DFT results

We ran transition-state theory on rev-vdW-DF2//r²SCAN+rVV10 on 3-hexyne adsorbed on SiOCH model surface of methylated a-SiO$_2$ (2.8 Si-CH$_3$/nm², 1.4 OH/nm²) (surface cell area 1.45 nm², p = 10 Pa) (remark: not checked against measurements; one patch of a glass that a learned potential made; the slab may have a lower form) and found that its log10 of the equilibrium fractional coverage by the intact molecule at 250 °C, ignoring reactions is -6.3.
We ran B2GP-PLYP-D3(BJ)//ωB97X-D3(BJ) on the gas-phase dissociative ionization e⁻ + SiMe3(NEt2) → SiMe2(NEt2) + CH3⁺ + 2 e⁻ (remark: not checked against measurements) and found that its thermochemical onset at 0 K is 13.54 eV.